Simulation summary

When the F_O–Ca_Al pair in corundum (aluminum(III) oxide) (charge +1, spin 1/2, about C1 symmetry, nucleus: Al with 6 O at 1.80 to 2.17 Å, 2.17 Å from the atom with the most spin) is calculated with DFT-HSE06, the ²⁷Al quadrupolar coupling constant is -6.75 MHz, the electric field gradient asymmetry parameter is 0.71, the Voronoi spin population of the atom is -0.007 electrons, the s-projected spin magnetization within the atom's PAW sphere is -0.003 electrons, the p-orbital spin population in the atom's PAW sphere is -0.004 electrons and the N_d↑ − N_d↓ in the atom's PAW sphere is -0.001 electrons.